crystal	space group	system	method	remark	result
Si-Si bond-breaking attack of OH⁻(aq) on the Si(OH)3-Si(SiH3)3 cluster model of silicon	-	associative pathway, 3 additional explicit waters, etchant concentration 1 mol/L	PBE0-D3(BJ)/SMD//B3LYP-D4	this method missed its lab check	complexation free energy at 25 °C (reactant complex minus separated reactants) -22.5 kJ mol⁻¹; Gibbs free energy of the first transition state (Si-O bond formation and H transfer) relative to the separated reactants at 25 °C 41.7 kJ mol⁻¹; relative Gibbs energy of intermediate 1 (adduct, 25 °C, separated reactants = 0) 10.0 kJ mol⁻¹; G(INT2) − G(separated reactants) at 25 °C (bond broken, new group on the center) -49.7 kJ mol⁻¹; Gibbs free energy of TS3 (H transfer) relative to the separated reactants at 25 °C -30.9 kJ mol⁻¹; ΔG of the product complex vs. separated reactants (25 °C) -81.7 kJ mol⁻¹
elementary step *SiIOH → *SiOH + *I on tetragonal-phase MoSi2(110) with mixed Mo/Si termination	-	-	harmonic transition-state theory on rev-vdW-DF2	this method missed its lab check on barriers; the saddle has no imaginary mode on a rigid slab	log10 of the forward rate constant in s⁻¹ at 200 °C 12.4; log10 of the forward rate constant in s⁻¹ at 300 °C 12.4; log10 of the forward rate constant in s⁻¹ at 400 °C 12.4; log10 of the reverse rate constant in s⁻¹ at 300 °C, per site at unit coverages 11.0
w-aluminium nitride	-	nitrogen-yttrium pair (N_i–Y_Al), charge 0, spin 1/2, about Cs symmetry, nucleus: Al with 4 N at 1.85 to 1.90 Å, 4.41 Å from the atom with the most spin, mean of 2 alike	PBEsol on HSE06 geometries	the isotropic part lacks core polarization	²⁷Al isotropic hyperfine coupling constant 4.85 MHz; ²⁷Al anisotropic hyperfine constant b (A∥ = a + 2b) 0.73 MHz
m-HfO2(-111) fluorinated to 18.3 F atoms/nm²	-	one impact of a neutral 25 eV Ar atom, θ = 55°, impact parameters 1.85 Å to F at 1.2 Å above the top and 0.91 Å to F at 0.9 Å above the top, T = 0 K, depth z positive into the slab from the highest host atom, z < 0 above it	r2SCAN molecular dynamics	one trajectory, not a mean	instantaneous depth of the bombarding particle 165.5 fs into the trajectory -4.41 angstrom
near-interfacial H_i defect in the a-SiO2/single-layer MoS2 heterostructure	-	interface 1, 0.4 Å deep in monolayer MoS2, binds 1 O when in charge state +1 and 1 H when in charge state -1	HISS	one site in one model; includes a wider rearrangement of the stack; the defect moves or rebonds away from this site; its depth differs with its charge; the same calculation in HSE06 missed its lab check	defect level (+1/-1) above the valence band edge of monolayer MoS2 1.82 eV
monoclinic gallia	-	rhenium on the gallium site (Re_Ga), on Ga bonded to 6 O at 2.00 Å on average, magnetization 2 μB per cell at charge +2 and 3 μB per cell at charge +1	HISS	-	mass-weighted atomic displacement between the relaxed +2 and +1 charge states 1.70 amu^½ Å; maximum atomic displacement between charge states +2 and +1 0.11 angstrom
*(CH3)3CNH2 → *CH3C(CH2)(CH3)NH2 + *H on CH2CHCH2*-precovered Ir(111), 2.9 CH2CHCH2* nm⁻²	-	1.03 nm² surface supercell	harmonic transition-state theory on r2SCAN+rVV10//rev-vdW-DF2	the same calculation in rev-vdW-DF2 missed its lab check on clean surfaces' barriers; may be too fast, as any rise to the separated fragments isn't counted	log10 of the forward rate constant in s⁻¹ at 200 °C 6.6; log10 of the forward rate constant in s⁻¹ at 300 °C 7.6; log10 of the forward rate constant in s⁻¹ at 400 °C 8.3
platinum monosilicide	Pnma	MnP structure with b < a < c, under uniaxial tensile stress in the [001] direction	RPBE	in r2SCAN the structure is unstable, or nearly so, even before it's strained	true stress at 1% elongation 1.74 GPa; true stress at 2.5% elongation 4.26 GPa; true stress at 5% elongation 7.98 GPa; true stress at 7.5% elongation 11.0 GPa; true stress at 10% elongation 13.0 GPa; true stress at 12.5% elongation 14.2 GPa
hydroxylated hexagonal La2O3(0001) surface at a coverage of 10.0 OH nm⁻²	-	C atom (in C9H24N3Zr; bonded to 2 H, N and C; one of 3 alike) of the adsorbed product of the step O-H* + Zr(NEtMe)4 → O-Zr(NEtMe)3* + HNEtMe, at a coverage of 0.83/nm²	r2SCAN+rVV10	one of several forms of this termination; the surface is metastable, as it has a lower form; the product may have lower forms	shortest C–H bond length 1.10 angstrom; maximum C–H bond length 1.11 angstrom; interatomic distance between bonded C and N atoms 1.44 angstrom; carbon–carbon bond length 1.53 angstrom; perpendicular height above the outermost heavy atom of the adsorbate-free substrate 2.2 angstrom
near-interface hydrogen interstitial in SiO2/Si(001) model 2	-	7.0 Å into Si from interface 2, q=+1 bonding 2 Si, q=-1 bonding 1 Si, EF at VBM(Si), H2 molecule reservoir	HISS	one site in one model; not checked against measurements	ΔEf, charge state +1 0.66 eV; ΔEf, charge state 0 1.77 eV
bond scission of adsorbed CH3O that gives HCHO* and H* on rhodium (100)	-	-	RPBE//rev-vdW-DF2	not checked against measurements	reaction energy relative to isolated adsorbed species, without coadsorbate interactions -0.09 eV
wurtzite zinc(II) oxide	P63mc	chromium on the zinc site (Cr_Zn), defect conc. 1E20/cm3, q = +1, 3 unpaired e⁻, directional avg., excl. free-carrier scattering	PBEsol (partly with r2SCAN force constants) + T-matrix and Boltzmann transport	the same calculation in r2SCAN missed its lab check on dopants that give free carriers; the defect's scattering is probably a little low; leaves out scattering by the defect's spin or reorientation; the force constants are rough; sensitive to a small gap between the defect's levels	κ_lat at 300 K with the defect modeled as a pure force-constant perturbation 28.9 W/m·K
rock-salt magnesia	-	titanium-boron pair (Ti_Mg–B_Mg), charge +1, spin 1, about C1 symmetry, nucleus: Ti with 6 O at 2.08 to 2.25 Å, part of the defect and with the most spin	PBEsol on HSE06 geometries	not checked against measurements	⁴⁷Ti quadrupolar coupling constant -18.7 MHz
boron monoarsenide	F-43m	under (110)[1-10] shear, all other stress components relaxed	r2SCAN meta-GGA	-	minimum phonon frequency over q-points commensurate with a small supercell at a shear strain of 35% (excluding acoustic modes at Γ, imaginary given as negative) 3.85 THz
a-InGaZnO4 cooled at a rate of 3 × 10¹² K/s	-	O atom (bonded to 2 In and 2 Ga; 3.24 Å from the defect) at an O vacancy (charge 0; the missing O was bonded to 1 In, 1 Ga and 1 Zn; nearest metals Ga at 1.6 Å, Zn at 1.6 Å, In at 1.9 Å, Ga at 3.5 Å and Ga at 3.6 Å)	LAK on r2SCAN geometries	such values missed their lab check; a learned potential made the glass	¹⁷O quadrupolar coupling constant C_Q -1.96 MHz
a-InZnO (In:Zn = 5:1)	-	O atom (bonded to 3 In; 1.91 Å from the defect) at interstitial H (charge +1; as a hydroxyl; nearest metals In at 2.4 Å, In at 2.6 Å, Zn at 2.8 Å, In at 2.8 Å and In at 2.8 Å)	HSE06 on r2SCAN geometries	such values missed their lab check; a learned potential made the glass	¹⁷O quadrupolar coupling constant C_Q -1.85 MHz
bare (001) surface of monoclinic ZrO2	-	etch step *ZrBr2 + HBr(g) → *ZrBr2-Br + H (on 1 O), where Br is shared with Zr (HBr splitting its H-Br bond; once the site has reacted with 2 HBr), 1.07 nm² supercell	r2SCAN+rVV10	the surface is metastable, as it has a lower form	ZPE correction to the reactant adsorption energy 0.03 eV
non-polar orthorhombic (Pbcn) HfO2 with Ba on 3.12% of the cation sites and Mo on 3.12% of the cation sites	-	stress-free, one quasi-random Hf30BaMoO64 cell	r2SCAN+rVV10	not checked against measurements	ΔE relative to the polar Pca2_1 phase 32.0 meV per formula unit
2H-MoS2	P63/mmc	N on S's site next to Re on Mo's site, 2H polytype, at the measured lattice, charge 0, Cs symmetry, local vibrational mode: the 3rd highest of 4	r2SCAN meta-GGA	-	Δω_harm (¹⁴N → ¹⁵N at the defect N) -17.1 1/cm
bond-breaking step that turns adsorbed SiFI2 into adsorbed SiFI plus iodine adatom on Si/Ti-terminated Ti5Si3(0001)	-	-	harmonic transition-state theory on r2SCAN+rVV10//rev-vdW-DF2	the same calculation in rev-vdW-DF2 missed its lab check on barriers; run without spin, with rev-vdW-DF2's change with spin added; the program warned about an electronic state; the barrier may be far too high, as the path may not begin at the reactant's lowest pose	log10 of the forward rate constant in s⁻¹ at 200 °C 5.4; log10 of the forward rate constant in s⁻¹ at 300 °C 6.6; log10 of the forward rate constant in s⁻¹ at 400 °C 7.5; log10 of the reverse rate constant in s⁻¹ at 300 °C, per site at unit coverages -6.0
titanium disilicide	Cmcm	V_Ti–I complex, I surrounded by 10 Si and 3 Ti, one Si transferred from the Si to the Ti sublattice, including the cost of creating the vacancy, relative to I in gas-phase I2 and pure elemental Ti	PBEsol on rescaled r2SCAN geometries	not checked against measurements	heat of solution without zero-point correction 7.54 eV; ZPE-corrected solution energy (ZPE from r2SCAN) 7.57 eV
Mo adatom on O/Mo(321) at a precoverage of 16.2 O per nm²	-	1.11 nm² surface supercell	RPBE//rev-vdW-DF2	the same calculation in rev-vdW-DF2 missed its lab check on clean surfaces	E_f vs. bulk Mo 1.25 eV; shift in adsorption energy vs. the clean surface (positive if weaker) 0.76 eV
gaseous CH2SH	-	name: sulfanylmethyl radical	G0W0@ωB97X-D3(BJ)//ωB97X-D3(BJ)	not checked against measurements	electron binding energy of occupied level 7, numbered downward from the highest with degenerate levels taken together 16.2 eV; electron binding energy of occupied level 8, numbered downward from the highest with degenerate levels taken together 20.1 eV; electron binding energy of occupied level 9, numbered downward from the highest with degenerate levels taken together 20.9 eV; electron binding energy of occupied level 10, numbered downward from the highest with degenerate levels taken together 24.8 eV
Si(100)-(2×1):Br with Br–Si–Si–Br dimers	-	C atom (in C2H6Al; bonded to 3 H and Al; one of 2 alike) of reacted AlMe3 (split into C2H6AlBr (with Br from the slab, with no bond to the surface) and CH3 (on Si)), at a coverage of 0.85/nm²	r2SCAN+rVV10	other products may be lower	interatomic distance between bonded C and H atoms 1.09 angstrom; interatomic distance between bonded C and Al atoms 1.94 angstrom; perpendicular height above the outermost heavy atom of the adsorbate-free substrate 3.1 angstrom